Simulation summary

formula	space group	method	remark	energy relative to the composition-weighted average of Ga2HfMoO8 and Al2HfMoO8 in their Cm forms [meV atom⁻¹]
AlGaHfMoO8	Cm	r²SCAN	doubtful: the cell and its end members may not have kept one structure	1.967